Computed values

BEEF-vdW run on Sr2SbBr (space group R-3m), (11-20) facet, film thickness 11.9 Å finished: ionization potential = 3.9 eV